Calculated properties

rock-salt RbH (space group Fm-3m, #225)
functional: r²SCAN+rVV10
unit cell dimension a: 5.948 Å
measured: a = 6.049 Å (B1)